CHCHCCO adsorbed on the Ir(100) surface
functional: optB88-vdW//rev-vdW-DF2
remark: the same calculation in rev-vdW-DF2 missed its lab check
formation energy (against CH4(g), H2O(g) and H2(g)): 3.80 eV

Ti(CH3NCH2)(N(CH3)2) adsorbed on Si/Ti-terminated Ti5Si3(0001)
functional: r2SCAN+rVV10//rev-vdW-DF2
remark: the same calculation in rev-vdW-DF2 missed its lab check; run without spin, with rev-vdW-DF2's change with spin added; the program warned about an electronic state
formation energy (against Ti(s), CH4(g), NH3(g) and H2(g)): 0.44 eV

atomic Ni adsorbed on Si-terminated NiSi2(111) precovered with 15.6 Si per nm², 1.15 nm² cell
functional: rev-vdW-DF2
remark: this method missed its lab check on clean surfaces
formation energy (against Ni(s)): -0.12 eV
change in adsorption energy from the clean surface (positive if weaker): 0.16 eV

Hf-on-Ga substitutional defect near the amorphous HfO2/amorphous InGa3Zn2O8 heterointerface, 6.2 Å into the amorphous InGa3Zn2O8 from interface 1, at a site bonded to 5 O, Fermi level at the VBM of amorphous InGa3Zn2O8, against hcp Hf and α-Ga
functional: HISS
remark: one site in one model; a hybrid's energy for a metal is a doubtful reference; not checked against measurements
formation energy (charge +1): -7.99 eV

vacant oxygen site near the boundary between the Al2O3 overlayer and indium-terminated InAs(001), 3.2 Å into the amorphous Al2O3 from interface 2, the lower cation-terminated (001) face of InAs against Al2O3, at a site bonded to 3 Al, Fermi level at the VBM of InAs, against O2 molecules
functional: HISS
remark: one site in one model; not checked against measurements
formation energy (charge +1): 5.56 eV

N substituting for O near the SiO2/GaN interfaces on both polar faces, 1.3 Å into the amorphous SiO2 from interface 1, the Ga face, (0001), of GaN against SiO2, at a site bonded to 1 Ga + 1 Si, Fermi level at the VBM of GaN, against N2 molecules and O2 molecules
functional: DFT-r2SCAN
remark: one site in one model; includes a wider rearrangement of the stack; not checked against measurements
formation energy (charge +2): 4.44 eV

atomic Si adsorbed on Si-terminated Mo3Si(110) precovered with 8.9 C per nm², A = 1.35 nm²
functional: optB88-vdW//rev-vdW-DF2
remark: the same calculation in rev-vdW-DF2 missed its lab check on clean surfaces; the surface itself rearranges; the layer rearranges into a higher form than its reference, and a lower one may exist; an adsorbed atom has sunk below the surface; an adsorbed state may be short-lived; may include a further rebuilding of the surface
formation energy (against SiH4(g) and H2(g)): 0.48 eV
change in adsorption energy from the clean surface (positive if weaker): 0.87 eV

oxygen interstitial (O_i) in a-In-Ga-Zn-O with In:Ga:Zn = 5:1:3, site hosting a peroxo group at defect charge 0, one O neighboring Zn at 2.03 Å and In at 2.18 and 2.65 Å, its partner In at 2.10 and 2.16 Å, Fermi level at the bottom of the conduction band, with respect to 1/2 O2
functional: HISS
remark: a learned potential made the glass; not checked against measurements, and a related check on crystals missed; one site in one model
formation energy (charge -2): -1.31 eV

SiH3SiH2 on Si-terminated CoSi2(111) with 1.8 preadsorbed PF3 per nm², A = 1.12 nm²
functional: optB88-vdW//rev-vdW-DF2
remark: the same calculation in rev-vdW-DF2 missed its lab check on clean surfaces; an adsorbed state may be short-lived
formation energy (against SiH4(g) and H2(g)): -0.77 eV

interstitial N near the Si4O5N2/Si(001) interface, 1.5 Å from interface 2 into the Si, 3×Si bonds at Q = +1, 2×Si bonds at Q = -1, E_F at Si valence-band top, chemical potential from the isolated N2 molecule
functional: HISS
remark: one site in one model; not checked against measurements
formation energy (charge -1): 1.04 eV

atomic H adsorbed on Rh(211) precovered with 7.5 CH3 per nm², 1.07 nm² cell
functional: rev-vdW-DF2
remark: this method missed its lab check on clean surfaces
formation energy (against H2(g)): -0.36 eV
change in adsorption energy from the clean surface (positive if weaker): 0.20 eV

atomic N adsorbed on Si-terminated NbSi2(10-12) precovered with 3.9 Si per nm², 1.53 nm² cell
functional: rev-vdW-DF2
remark: this method missed its lab check on clean surfaces; the surface itself rearranges; the search may have missed a lower arrangement of the layer
formation energy (against NH3(g) and H2(g)): -0.23 eV
change in adsorption energy from the clean surface (positive if weaker): 0.17 eV

an O vacancy in amorphous In-Ga oxide (In:Ga = 1:1), mean over 5 sites with 3 In + 1 Ga around the O site, Fermi level at the conduction band minimum, against ½O2
functional: DFT-HSE06
remark: a learned potential made the glass; not checked against measurements
formation energy (charge +2): 3.16 eV

Cl_O defect in a-In-Ga-Zn-O with a cation ratio of In:Ga:Zn = 1:4:1, site average, E_F at the conduction-band edge, referenced to ½Cl2 and ½O2
functional: DD-PBE0
remark: a learned potential made the glass; not checked against measurements
formation energy (charge +1): 2.81 eV

H adatom on acetylacetonate-covered Mo(110) (2.3 ligands nm⁻²), 1.75 nm² cell, acac: acetylacetonate
functional: optB88-vdW//rev-vdW-DF2
remark: the same calculation in rev-vdW-DF2 missed its lab check on clean surfaces; the layer has a lower arrangement that the search missed
formation energy (against H2(g)): -0.51 eV

interstitial boron near the interface of SiO2 on Si3N4, 1.1 Å into the amorphous Si3N4 from interface 2, bonded to 1 N + 2 O at charge +3, bonded to 1 N + 1 O + 1 Si at charge -1, Fermi level at the VBM of amorphous Si3N4, against α-rhombohedral B
functional: DFT-r2SCAN
remark: one site in one model; includes a wider rearrangement of the stack; its rebonding leaves an atom further out short of a bond; not checked against measurements
formation energy (charge +3): -0.22 eV

CHCC adsorbed on Al/Cu-terminated θ-CuAl2 (101) slab
functional: rev-vdW-DF2
remark: this method missed its lab check; the surface itself rearranges
formation energy (against CH4(g) and H2(g)): 4.89 eV

near-interface interstitial H atom in the pseudomorphic Al0.5Ga0.5N-on-GaN(0001) stack, 2.4 Å into the Al0.5Ga0.5N from interface 1, the Ga face, (0001), of GaN against Al0.5Ga0.5N, bonded to 1 N at charge +1, bonded to 1 Al + 2 Ga at charge -1, Fermi level at the VBM of GaN, against H2 molecules
functional: HISS
remark: one site in one model; not checked against measurements
formation energy (charge +1): -1.05 eV
formation energy (charge 0): 3.10 eV
formation energy (charge -1): 5.35 eV

O vacancy in the near-interface region of crystalline monoclinic ZrO2(001) on amorphous SiO2, 2.6 Å into the monoclinic ZrO2 from interface 2, at a site bonded to 4 Zr, Fermi level at the VBM of monoclinic ZrO2, against O2 molecules
functional: HISS
remark: one site in one model; not checked against measurements
formation energy (charge +2): -2.39 eV
formation energy (charge +1): 1.99 eV
formation energy (charge 0): 6.57 eV

RuH(PF3) adsorbed on Al/Ru-terminated RuAl(110)
functional: optB88-vdW//rev-vdW-DF2
remark: the same calculation in rev-vdW-DF2 missed its lab check; a ligand is bound by another atom than usual
formation energy (against Ru(s), HF(g), PH3(g) and H2(g)): -2.44 eV

atomic H adsorbed on Al-terminated Al3Ti(110) precovered with 8.6 I per nm², 1.4 nm² cell
functional: r2SCAN+rVV10//rev-vdW-DF2
remark: the same calculation in rev-vdW-DF2 missed its lab check on clean surfaces; the surface itself rearranges; the layer rearranges into a lower form than its reference; an adsorbed state may be short-lived; the search may have missed a lower arrangement of the layer; may include a further rebuilding of the surface
formation energy (against H2(g)): -0.34 eV
change in adsorption energy from the clean surface (positive if weaker): -0.16 eV

Ga substituting for Si near the Si3N4/GaN interfaces on both polar faces, 5.6 Å into the amorphous Si3N4 from interface 1, the Ga face, (0001), of GaN against Si3N4, at a site bonded to 4 N, Fermi level at the VBM of GaN, against α-Ga and Si
functional: DFT-r2SCAN
remark: one site in one model; not checked against measurements
formation energy (charge 0): 1.88 eV
formation energy (charge -1): 2.90 eV

Ga-on-Al substitutional defect near the amorphous Al2O3/amorphous InGaZnO4 heterointerface, 4.9 Å into the amorphous Al2O3 from interface 2, at a site bonded to 5 O, Fermi level at the VBM of amorphous InGaZnO4, against α-Ga and fcc Al
functional: DFT-r2SCAN
remark: one site in one model; not checked against measurements
formation energy (charge 0): 3.03 eV

CH2CH2I on (0001)-oriented ruthenium with a preadsorbed MeCp density of 1.9 × 10¹⁴ cm⁻², A = 1.59 nm²
functional: rev-vdW-DF2
remark: this method missed its lab check on clean surfaces; an adsorbed state may be short-lived
formation energy (against CH4(g), HI(g) and H2(g)): 0.76 eV